Calculated properties

With HSE06, we obtain for a V_N–H pair near the Si<sub>3</sub>N<sub>4</sub>/GaN heterointerface on the polar faces (1.2 Å into amorphous Si<sub>3</sub>N<sub>4</sub> from interface 1 (Ga face, (0001), of GaN)) (remark: one site in one model; the passivant doesn't stay bonded at the defect; not checked against measurements) a binding energy (positive if bound) relative to a free H atom (charge +2 before and after) of 3.90 eV, a binding energy (positive if bound) relative to a free H atom (Fermi level at the VBM of GaN) of 2.74 eV and a binding energy (positive if bound) relative to a free H atom (Fermi level at mid-gap of GaN) of 2.85 eV. With HSE06, we obtain for oxygen vacancy with incorporated hydrogen near the interface between amorphous HfO<sub>2</sub> and the amorphous SiO<sub>2</sub> beneath it (in the amorphous HfO<sub>2</sub>, 2.0 Å away from interface 1) (remark: one site in one model; a nearby site is lower; a lower state of another sort isn't counted; not checked against measurements) a binding energy (positive if bound) relative to a free H atom (charge +1 before and after) of 3.79 eV. Calculations on the oxygen vacancy with an added hydrogen atom near the interface of amorphous SiO<sub>2</sub> deposited on β-Ga<sub>2</sub>O<sub>3</sub>(-201) (1.0 Å deep, β-Ga<sub>2</sub>O<sub>3</sub> side of interface 1) with HSE06 (remark: one site in one model; the passivant doesn't stay bonded at the defect; an unsure charge correction; its depth differs with its charge; not checked against measurements) yield a binding energy (positive if bound) relative to a free H atom (Fermi level at the VBM of β-Ga2O3) of 5.58 eV and a binding energy (positive if bound) relative to a free H atom (Fermi level at mid-gap of β-Ga2O3) of 3.49 eV. With HISS, we obtain for O-site C with added H close to the a-Al<sub>2</sub>O<sub>3</sub>/a-InGaZn<sub>4</sub>O<sub>7</sub> interface (in the amorphous InGaZn<sub>4</sub>O<sub>7</sub>, 1.9 Å away from interface 1) (remark: one site in one model; includes a wider rearrangement of the stack; the passivant doesn't stay bonded at the defect; not checked against measurements) a binding energy (positive if bound) relative to a free H atom (charge +4 before and after) of 1.39 eV and a binding energy (positive if bound) relative to a free H atom (charge 0 before and after) of 3.84 eV. With HISS, we obtain for a Si vacancy with added H near the interface of HfO2/SiO2 on Si(001) (3.0 Å into the Si from interface 1, the upper (001) face of Si against SiO2) (remark: one site in one model; not checked against measurements) a binding energy (positive if bound) relative to a free H atom (charge -2 before and after) of 2.95 eV. With r2SCAN, we obtain for the H-decorated O vacancy close to the interface of HfO<sub>2</sub> on Si(001) (a-HfO<sub>2</sub> region, 2.7 Å from interface 1 (top face of Si(001) facing HfO<sub>2</sub>)) (remark: one site in one model; a nearby site is lower; a lower state of another sort isn't counted; not checked against measurements) a binding energy (positive if bound) relative to a free H atom (charge +1 before and after) of 3.69 eV. With HISS, we obtain for an N dangling bond (backed by three Ga) with added H near the interface of HfO2 on GaN(0001) (1.3 Å into the GaN from interface 2, the N face, (000-1), of GaN against HfO2) (remark: one site in one model; a lower structure may be missing; not checked against measurements) a binding energy (positive if bound) relative to a free H atom (charge 0 before and after) of 4.63 eV, a binding energy (positive if bound) relative to a free H atom (Fermi level at the VBM of GaN) of 4.63 eV, a binding energy (positive if bound) relative to a free H atom (Fermi level at mid-gap of GaN) of 4.24 eV and a binding energy (positive if bound) relative to a free H atom (Fermi level at the CBM of GaN) of 2.21 eV. Calculations on a near-interface V_Ga-H defect at Si<sub>3</sub>N<sub>4</sub> on the polar faces of Al<sub>0.25</sub>Ga<sub>0.75</sub>N (within Al<sub>0.25</sub>Ga<sub>0.75</sub>N at 3.2 Å from interface 1, formed by Si<sub>3</sub>N<sub>4</sub> and the metal-polar (0001) surface of Al<sub>0.25</sub>Ga<sub>0.75</sub>N) with HSE06 (remark: one site in one model; a broken-symmetry spin state; not checked against measurements) yield a binding energy (positive if bound) relative to a free H atom (charge +1 before and after) of 4.81 eV. With HISS, we obtain for H-decorated P_Si near the interface of a HfO<sub>2</sub>/SiO<sub>2</sub> stack on Si<sub>0.75</sub>Ge<sub>0.25</sub>(001) strained to the Si lattice (depth 7.3 Å in Si<sub>0.75</sub>Ge<sub>0.25</sub> from interface 1, upper Si<sub>0.75</sub>Ge<sub>0.25</sub>(001)/SiO<sub>2</sub> interface) (remark: one site in one model; the passivant doesn't stay bonded at the defect; its depth differs with its charge; not checked against measurements) a binding energy (positive if bound) relative to a free H atom (Fermi level at mid-gap of Si0.75Ge0.25) of 0.97 eV and a binding energy (positive if bound) relative to a free H atom (Fermi level at the CBM of Si0.75Ge0.25) of 1.56 eV. Calculations on V_S+H near the h-BN/1L-MoS<sub>2</sub> interface (1L-MoS<sub>2</sub> side of interface 1, defect-interface separation 1.5 Å) with HISS (remark: one site in one model; the defect moves or rebonds away from this site; includes a wider rearrangement of the stack; not checked against measurements) yield a binding energy (positive if bound) relative to a free H atom (charge +1 before and after) of 3.41 eV, a binding energy (positive if bound) relative to a free H atom (charge 0 before and after) of 2.87 eV, a binding energy (positive if bound) relative to a free H atom (Fermi level at the VBM of monolayer MoS2) of 3.41 eV and a binding energy (positive if bound) relative to a free H atom (Fermi level at mid-gap of monolayer MoS2) of 2.87 eV. Calculations on Ga-site Fe with added H close to the a-SiO<sub>2</sub>/a-InGaZnO<sub>4</sub> interface (in the amorphous InGaZnO<sub>4</sub>, 2.6 Å away from interface 1) with r2SCAN (remark: one site in one model; not checked against measurements) yield a binding energy (positive if bound) relative to a free H atom (charge +1 before and after) of 4.22 eV, a binding energy (positive if bound) relative to a free H atom (charge 0 before and after) of 2.30 eV, a binding energy (positive if bound) relative to a free H atom (Fermi level at mid-gap of amorphous InGaZnO4) of 3.93 eV and a binding energy (positive if bound) relative to a free H atom (Fermi level at the CBM of amorphous InGaZnO4) of 3.17 eV. With r2SCAN, we obtain for O-site C with added H close to the a-Al<sub>2</sub>O<sub>3</sub>/a-In<sub>3</sub>GaZn<sub>2</sub>O<sub>8</sub> interface (in the amorphous In<sub>3</sub>GaZn<sub>2</sub>O<sub>8</sub>, 5.3 Å away from interface 1) (remark: one site in one model; includes a wider rearrangement of the stack; an unsure charge correction; the passivant doesn't stay bonded at the defect; its depth differs with its charge; not checked against measurements) a binding energy (positive if bound) relative to a free H atom (Fermi level at the VBM of amorphous In3GaZn2O8) of 4.37 eV, a binding energy (positive if bound) relative to a free H atom (Fermi level at mid-gap of amorphous In3GaZn2O8) of 3.77 eV and a binding energy (positive if bound) relative to a free H atom (Fermi level at the CBM of amorphous In3GaZn2O8) of 3.18 eV. With HISS, we obtain for the (V_O + H) complex near the SiO<sub>2</sub>/4H-SiC interface, polar faces (3.1 Å into a-SiO<sub>2</sub> from interface 1, SiO<sub>2</sub>/4H-SiC(0001) (Si face)) (remark: one site in one model; its rebonding leaves an atom further out short of a bond; not checked against measurements) a binding energy (positive if bound) relative to a free H atom (Fermi level at the CBM of 4H-SiC) of 1.96 eV. Calculations on a P vacancy with added H near the interface of pseudomorphic In<sub>0.5</sub>Ga<sub>0.5</sub>As on InP(001) (in the InP, 2.3 Å away from interface 1) with HSE06 (remark: one site in one model; not checked against measurements) yield a binding energy (positive if bound) relative to a free H atom (Fermi level at the CBM of In0.5Ga0.5As) of 2.34 eV. Calculations on O-site N with added H close to the a-HfO<sub>2</sub>/a-In<sub>2</sub>O<sub>3</sub> interface (in the amorphous In<sub>2</sub>O<sub>3</sub>, 0.6 Å away from interface 1) with HSE06 (remark: one site in one model; includes a wider rearrangement of the stack; the passivant doesn't stay bonded at the defect; an unsure charge correction; its depth differs with its charge; not checked against measurements) yield a binding energy (positive if bound) relative to a free H atom (charge +4 before and after) of 3.03 eV. With r2SCAN, we obtain for a Ge DB (O_3 back-bonds) with added H near the GeO<sub>2</sub>/Ge(111) interface (in the amorphous GeO<sub>2</sub>, 5.9 Å away from interface 2) (remark: one site in one model; a lower structure may be missing; not checked against measurements) a binding energy (positive if bound) relative to a free H atom (charge 0 before and after) of 3.62 eV and a binding energy (positive if bound) relative to a free H atom (Fermi level at the CBM of Ge) of 3.58 eV. Calculations on an O vacancy with added H near the interface of amorphous Al2O3 on amorphous SiO2 (0.5 Å into the amorphous SiO2 from interface 1) with HISS (remark: one site in one model; the defect moves or rebonds away from this site; includes a wider rearrangement of the stack; not checked against measurements) yield a binding energy (positive if bound) relative to a free H atom (charge 0 before and after) of 1.45 eV, a binding energy (positive if bound) relative to a free H atom (charge -1 before and after) of 4.18 eV and a binding energy (positive if bound) relative to a free H atom (Fermi level at the CBM of amorphous Al2O3) of 2.64 eV. With r2SCAN+rVV10, we obtain for an O vacancy plus H close to the interface between amorphous HfO<sub>2</sub> and a WS<sub>2</sub> monolayer (in the amorphous HfO<sub>2</sub>, 1.1 Å away from interface 1) (remark: one site in one model; not checked against measurements) a binding energy (positive if bound) relative to a free H atom (charge +1 before and after) of 3.77 eV. With HSE06, we obtain for B on Si's site with added H near the interface of pseudomorphic Si0.75Ge0.25 on Si(001) (depth in Si = 3.4 Å, relative to interface 1) (remark: one site in one model; the passivant doesn't stay bonded at the defect; not checked against measurements) a binding energy (positive if bound) relative to a free H atom (charge -1 before and after) of 0.33 eV. Calculations on a complex of hydrogen with silicon-site platinum close to where SiO<sub>2</sub> meets (001)-oriented Si (depth in Si = 3.6 Å, relative to interface 1) with HISS (remark: one site in one model; not checked against measurements) yield a binding energy (positive if bound) relative to a free H atom (Fermi level at the CBM of Si) of 2.61 eV. Calculations on the H-decorated N vacancy close to the interface of Si<sub>3</sub>N<sub>4</sub> on Si(001) (in the amorphous Si<sub>3</sub>N<sub>4</sub>, 3.7 Å away from interface 1) with HISS (remark: one site in one model; the passivant doesn't stay bonded at the defect; its depth differs with its charge; not checked against measurements) yield a binding energy (positive if bound) relative to a free H atom (charge +1 before and after) of 2.13 eV and a binding energy (positive if bound) relative to a free H atom (Fermi level at the VBM of Si) of 2.63 eV. Calculations on O on N's site with added H near the interface of pseudomorphic Al0.25Ga0.75N on GaN(0001) (Ga-face GaN(0001)/Al<sub>0.25</sub>Ga<sub>0.75</sub>N, interface no. 1, 4.2 Å on the GaN side) with r2SCAN (remark: one site in one model; the passivant doesn't stay bonded at the defect; not checked against measurements) yield a binding energy (positive if bound) relative to a free H atom (Fermi level at the VBM of GaN) of 2.08 eV, a binding energy (positive if bound) relative to a free H atom (Fermi level at mid-gap of GaN) of 0.90 eV and a binding energy (positive if bound) relative to a free H atom (Fermi level at the CBM of GaN) of 0.98 eV. Calculations on C on O's site with added H near the interface of amorphous HfO2 on amorphous In3GaZn2O8 (6.4 Å into the amorphous In3GaZn2O8 from interface 2) with HISS (remark: one site in one model; includes a wider rearrangement of the stack; not checked against measurements) yield a binding energy (positive if bound) relative to a free H atom (charge +4 before and after) of 0.77 eV.